Pm-3m LaMg(100) on P42/mnm GeO2(100)
functional: r²SCAN+rVV10 with HSE06 band edges
remark: this method failed a lab check: a barrier's change between two metals on one substrate
n-type SBH: 0.07 eV
p-type SBH: 3.68 eV

Pmmn Cu3Sn(100) on P-3m1 CaCd2Sb2(0001)
functional: r²SCAN+rVV10 with HSE06 band edges
remark: this method failed a lab check: a barrier's change between two metals on one substrate
n-type SBH: 0.66 eV
p-type SBH: -0.08 eV

TiZn$_{3}$ deposited on ZnO(10$\bar{1}$0)
functional: r2SCAN meta-GGA
γ$_{int}$: -0.11 J m-2

ZnV$_{2}$O$_{6}$(201) (C2/m) covered by HfO$_{2}$(111) (Fm$\bar{3}$m)
functional: r²SCAN+rVV10
work of separation per unit area: 1.07 J m-2
smallest cross-interface atomic separation: 1.94 angstrom
interface dipole Δ: -1.25 eV

LaFeO$_{3}$(100) (Pnma) covered by FeCo(110) (Pm$\bar{3}$m)
functional: r²SCAN+rVV10
smallest cross-interface atomic separation: 2.00 angstrom
interface dipole Δ: 1.17 eV

Si$_{2}$N$_{2}$O(010) (Cmc2$_{1}$)/WSe$_{2}$(0001) (P6$_{3}$/mmc) stack
functional: r²SCAN+rVV10 with HSE06 band edges
valence-band offset (Si$_{2}$N$_{2}$O minus WSe$_{2}$): -2.47 eV
conduction-band offset (Si$_{2}$N$_{2}$O minus WSe$_{2}$): 2.76 eV

CsO(011) (Immm) covered by Pd$_{2}$B(010) (Pnnm)
functional: r²SCAN+rVV10
smallest cross-interface atomic separation: 2.37 angstrom
interface dipole Δ: 3.13 eV

Fd-3m LaPt2(110) on Fm-3m Tl2PtCl6(110)
functional: r²SCAN+rVV10
smallest cross-interface atomic separation: 2.71 angstrom
interface dipole Δ: -2.93 eV

Ni(111) coating on CaF$_{2}$(111) (fluorite structure)
functional: r²SCAN+rVV10
remark: this method failed a lab check: a work of adhesion's change between two substrates
interface separation energy: 0.53 J m-2
metal–substrate work of adhesion W$_{a}$ (not exceeding 2σ_metal): 0.53 J m-2
equilibrium wetting angle θ$_{eq}$: 142 °

Bi$_{4}$Ge$_{3}$O$_{12}$(110) (I$\bar{4}$3d) covered by Ti$_{5}$Si$_{3}$(10$\bar{1}$0) (P6$_{3}$/mcm)
functional: r²SCAN+rVV10
remark: this method failed a lab check: work of separation
work of separation per unit area: 3.44 J m-2

interface between crystalline Nb$_{3}$W and Al$_{2}$O$_{3}$
functional: r2SCAN meta-GGA
remark: a learned potential made the glass; this method failed its lab check
effective work function: 4.033 eV

C2/m CuAl(001) on P4/nmm SrHCl(001)
functional: r²SCAN+rVV10 with HSE06 band edges
remark: this method failed a lab check: a barrier's change between two metals on one substrate
n-type SBH: 1.93 eV
p-type SBH: 3.11 eV